First-principles data

At the HSE06 hybrid DFT level, the (110) surface of roquesite (copper indium sulfide) (5.9 Å film) shows a calculated E_gap of 1.98 eV. Measurements on bulk CuInS2 (chalcopyrite, I-42d) find a band gap of 1.5 eV.

According to DFT (PBE), B substituting for Si (site 3 of 4) in Sn2Si4C5Ge (Cm) (12.5% B) has a density of states N(E) averaged over approximately E_F ± 0.4 eV of 0.064 states/eV per atom.

According to DFT (PBEsol), a neutral Ga vacancy in GaAl3O6 (R3) (40-atom cell) has an average nearest-neighbor outward relaxation at the defect site of 0.128 Å and a displacement d_max of the most displaced host atom of 0.219 Å.

According to DFT-LDA, a (112̄0)-oriented Ga₂PSb surface (R3m, No. 160) (4.0 Å film) has a surface energy of 0.56 J/m^2.

According to DFT-LDA, the point defect V_Ca⁰ in CaF₂ (calcium fluoride) (Fm3̄m, No. 225) (24-atom cell) has an average nearest-neighbor outward relaxation at the defect site of 0.132 Å and a displacement d_max of the most displaced host atom of 0.132 Å.

According to HSE06 hybrid DFT, the point defect N_S (site 1 of 3) in TiPb₂S₆ (P3̄m1, No. 164) (16.7% N) has a calculated ε(lowest unoccupied) − ε(highest occupied) of 0.000 eV, a net magnetic moment of the simulation cell (spin only) of 1 Bohr magnetons and a largest local magnetic moment (spin contribution) of 0.522 Bohr magnetons.

At the DFT (PBE) level, a (100)-oriented ZrCuSiAs surface (P4/nmm, No. 129) (3.6 Å film) shows a work function Φ of 4.69 eV.

According to PBE+D3(BJ), a sheet of BiAsSe2Te (R3m) (3 layers) (remark: doubtful) has an electron affinity (EA) of 5.03 eV.